Simulation summary

GaN, B(Ga)–V(N) center, μ_tot(q = +2) = 1 μB, μ_tot(q = +1) = 0 μB, q = +1 in a metastable atomic configuration by DD-r²SCAN + one-dimensional multiphonon theory with HSE06 coupling (remark: one charge is never the lowest (negative U); such values missed their lab check badly, and real capture can be far faster) => σp (direct multiphonon, 300 K, q = +1) 1.5e-17 cm²
a-GaZnO (Ga:Zn = 1:2), O atom (bonded to 3 Zn; 3.93 Å from the defect) at interstitial H (charge -1; as a hydroxyl; nearest metals Zn at 2.3 Å, Zn at 2.4 Å, Zn at 2.4 Å, Zn at 2.7 Å and Ga at 2.9 Å) by LAK on r²SCAN geometries (remark: such values missed their lab check; a learned potential made the glass; it may ionize in a larger cell; metals trap two of the electrons, and in HSE06 such forms are almost never as stable as charge +1; includes a lasting rearrangement of the glass) => electric quadrupole coupling constant C_Q of the O-17 nucleus 1.87 MHz
AlN (0001) face bearing NH3 on one in four first-layer Al atoms and NH2 on all the others, once it has adsorbed 8.0 HCl/nm², removal of one surface atom as AlCl3(g), surface area of 1.00 nm² per cell by r²SCAN+rVV10 (remark: not checked against measurements; an upper bound; the polar slab has an unscreened field) => lowest-energy removal cost among the sites examined, any ligands taken off the surface 6.73 eV
initially clean Cu(111) surface with F at a coverage of 6.1 × 10¹⁴ cm⁻², recoil ejection of CuF from the surface, kick along the outward normal to the group CuF as a whole with ligands that it shared with its neighbours, which has 9 Cu-Cu and 2 F-Cu bonds to the surface and whose Cu lies 1.44 Å below the highest atom, 0.66 nm² cell at 0 K by r²SCAN molecular dynamics (remark: not checked against measurements) => outward translational energy of desorbed CuF (estimated, 5.445 eV recoil) 0.21 eV, outward translational energy of desorbed CuF (estimated, 7.269 eV recoil) 2.32 eV
the reaction Co(CH3CH(CH3)NC(CH2)NCH(CH3)CH3)(iPr-amd)* → Co(iPr-amd)* + CH3CH(CH3)NC(CH2)NCH(CH3)CH3* on Co/Si-terminated CoSi2(110), iPr-amd: N,N'-diisopropylacetamidinate by RPBE//rev-vdW-DF2 (remark: no saddle was found on the path) => forward barrier on the proposed reaction coordinate, measured from the adsorbed reactant 0.45 eV
monoclinic ZrO2 [No. 14], Nb(Zr) center, charge 0, spin 1/2, about C1 symmetry, nucleus: Nb with 7 O at 2.00 to 2.27 Å, part of the defect and with the most spin by DD-PBE0 on HSE06 geometries (remark: transition-metal guests' couplings missed their lab check; the orbital term is left out, and may be large) => axial part (A∥ − A_iso)/2 of the niobium-93 hyperfine tensor 111 MHz
InP, Ge(P) center, charge 0, spin 1/2, about C1 symmetry, nucleus: In with 3 P at 2.56 to 2.57 Å and 1 Ge at 2.57 Å, 2.57 Å from the atom with the most spin by PBEsol on HSE06 geometries (remark: sensitive to the k-mesh) => atomic spin population (Voronoi partitioning) 0.002 electrons
one Ga atom on free-standing monolayer 1H-MoTe2 with two Te vacancies, one in each face and as close as they can be by RPBE on r²SCAN+rVV10 geometries (remark: not checked against measurements; leaving the opening costs more; at its deepest site the atom has taken the place of one Mo, which it pushed off) => trans-sheet penetration energy barrier measured from the deepest adsorption or binding site 0.71 eV
dissociation of adsorbed Al(N(CH3)2)(Cp) into adsorbed Al(N(CH3)2) and adsorbed Cp on the Al/Ru-terminated RuAl(110) surface by RPBE//rev-vdW-DF2 (remark: this method puts whole depositions too far uphill; an adsorbate's ring lies on the surface, and has nearly left its metal) => ΔrE for separately adsorbed species -0.73 eV
Si(111), with one OH on each top Si atom, ordered monolayer of the aminosilane C12H29NSi (O-H* + R-SiMe2(NMe2) → O-SiMe2R* + HNMe2, R = octyl) by optB88-vdW on rev-vdW-DF2 geometries (remark: not checked against measurements; a small difference, which magnifies errors; at one density or more, includes a rearrangement of the surface) => differential reaction energy per molecule from 2.61 to 3.13 molecules/nm² (negative = favorable) 0.7 eV
Cr at the bcc Mo Σ13 (510)[001] symmetric tilt boundary, site of lowest segregation energy, one solute atom per 0.76 nm² by r2SCAN => distance from the Cr solute to the nearest Mo atom 2.46 angstrom, Bader charge of solute Cr 0.15 e, Hirshfeld-projected local moment on the Cr impurity atom 0.07 μB, Voronoi atomic volume of segregated Cr 14.9 Å³
interstitial O near the interface of amorphous Al2O3 on amorphous SiO2, 2.6 Å into the amorphous Al2O3 from interface 1, bonded to 1 Al + 1 Si at charge +1, bonded to 1 Al + 1 Si at charge -2 by TASK (remark: one site in one model; includes a wider rearrangement of the stack; the defect moves or rebonds away from this site; not converged with the cell's size; an unsure charge correction; its depth differs with its charge; the same calculation in HSE06 missed its lab check) => effective correlation energy U for defect charge q = -1 0.40 eV